Calculated properties

Crystal & Space group & Case & Functional & Electron affinity [eV] \\
\hline
Ba$_{2}$MgO$_{6}$Te(100) slab & Fm-3m & MgTeO$_{4}$ termination above O, from the bulk band edges & HSE06 & 3.18 \\